Calculated properties

Formula; Case; Method; Remark; Result
vacancy of S beside a vacancy of S across the layer in free-standing monolayer SnS (puckered); -; dielectric-dependent range-separated hybrid r2SCAN; a further charge may be stable; "favored charge state with the Fermi energy at the gap centre 0.00 e; q_max (stable charge states) 2 e; stable charge state, min. -2 e"
clean Mo(110) surface; "reaction MoCp2H2 → C10H11Mo* + H* (by C-H scission; MoCp2H2 = bis(cyclopentadienyl)dihydridomolybdenum) at a full inhibitor layer of aniline (bound by aniline → C6H6N* + ½ H2; 2.6 per nm²), 1.54 nm² cell, gas at 10 Pa"; transition-state theory on rev-vdW-DF2//r2SCAN+rVV10; "not checked against measurements; an upper limit; from a constrained structure, not a true saddle; the final products' energy is unknown; the true top may be higher; with estimated vibrations"; "log10 of the site-normalized net reaction rate in s⁻¹ at 150 °C, with competing channels neglected -18.6; log10 of the site-normalized net reaction rate in s⁻¹ at 250 °C, with competing channels neglected -15.3; log10 of the site-normalized net reaction rate in s⁻¹ at 350 °C, with competing channels neglected -13.0"
the reaction (EtCp)* + O* → cyclo[C(CH2CH3)CCHCHCH]* + OH* on Ru(10-15); -; rev-vdW-DF2; not checked against measurements; reaction energy with each species adsorbed separately 0.16 eV
BuPO3H2 adsorbed on TiN(111), with a full layer of O in the places of the next N, and H on one O in three; coverage 0.62 per nm², intact; r2SCAN+rVV10; an idealized termination; "energy cost of deforming the surface to its adsorbed geometry 0.27 eV; adsorbate deformation energy 0.26 eV; interaction energy of the deformed adsorbate and surface -2.16 eV; nonlocal dispersion contribution to the adsorption energy -0.35 eV"